Calculated properties

crystal  symmetry  case  functional  remark  Ag 3d core-level binding energy shift relative to substitutional Ag on the Zn site in charge state -1 [eV]
zinc-blende ZnS  F-43m  Ag on Zn's site next to a vacancy of S, charge +1, atom: Ag with 3 S at 2.42 Å, part of the defect  HSE06 ΔSCF on r2SCAN geometries  such values missed their lab check, which had only other elements  1.34